{"formula": "amorphous SiO₂ surface bearing 4.1 OH groups per nm²", "case": "reaction [C4H10O3P]* + Ru(tmm)(CO)3 → [C4H10O3P]Ru(tmm)(CO)2* + CO (Ru(tmm)(CO)3 = tricarbonyl(trimethylenemethane)ruthenium) at a full inhibitor layer of butylphosphonic acid (bound by BuPO3H2 + OH* → PC4H10O3* + H2O; 3.4 per nm²), less one molecule per cell,, 1.45 nm² slab cell, gas phase at 10 Pa", "xc": "transition-state theory on HSE06-D3(BJ)//r2SCAN+rVV10", "remark": "not checked against measurements; an unconfirmed saddle; one patch of a glass that a learned potential made; the slab has a lower form; with estimated vibrations", "Arrhenius activation energy of the reaction from the adsorbed state at 250 °C [eV]": 1.68, "log10 k_fwd (k_fwd in s⁻¹, adsorbed reactant) at 250 °C": -4.3, "common logarithm of the rate coefficient for the reverse process (per second) at 250 °C": 7.8, "log10 of the reactive sticking coefficient at 250 °C": -16.1}